Calculated properties

With RPBE on r²SCAN+rVV10 geometries, we obtain for a shorted MIM capacitor with a wurtzite AlN(0001) dielectric and Pt(111) electrodes (8 cation planes thick, fcc Pt strained to fit the film, single domain, with 1/3 F added for each outermost cation at its top interface, polarized toward the top interface) (remark: not checked against measurements; an electrode reconstructed; an electrode reconstructed in the reference capacitor; includes any change in the interface's reconstruction) an energy change from the stoichiometric interface (relative to F2 at 0 K, uncorrected) of -1.40 eV per F added.